O on Se's site beside a vacancy of Se in the same plane in free-standing monolayer 2H-WSe2 / dielectric-dependent range-separated hybrid r²SCAN / stable defect charge q (E_F = midgap): 0.00 e / highest stable charge state: 0.00 e / minimum stable defect charge q_min: -1 e